With r²SCAN+SOC, we obtain for W (Im-3m) a density of states within about 0.4 eV of the Fermi energy of 0.395 states/eV per atom.

With mBEEF, we obtain for Ag1 Al1 Ba1 Mg1 (R3m) a density of states within about 0.4 eV of the Fermi energy of 0.596 states/eV per atom.

With optB86b-vdW, we obtain for Li substituting for Mg in MgYSn2 (P4/mmm) (1 in 8) a density of states within about 0.4 eV of the Fermi energy of 0.489 states/eV per atom.

With HSE06 hybrid DFT, we obtain for Mo on the Ta site in Pd1 Ta2 (Fmmm) (1 in 18) a density of states within about 0.4 eV of the Fermi energy of 0.602 states/eV per atom.

With SG4, we obtain for Ta substituting for Ir in IrAl3 (P63/mmc) (12.5% Ta) a density of states within about 0.4 eV of the Fermi energy of 0.223 states/eV per atom.

With HSE06 hybrid DFT, we obtain for a neutral Ca antisite on the Pd site in Ca3 Pd2 (R-3) (30-atom cell) a density of states within about 0.4 eV of the Fermi energy of 0.407 states/eV per atom.

With TPSS, we obtain for Li on the Sn site in C1 Sn1 (R-3m) (1 in 14) a density of states within about 0.4 eV of the Fermi energy of 0.170 states/eV per atom.

With TM, we obtain for a neutral C vacancy (next to 1 Hf and 5 Ti) in C5 Hf1 Ti4 (I4/m) (40-atom cell) a density of states within about 0.4 eV of the Fermi energy of 0.190 states/eV per atom.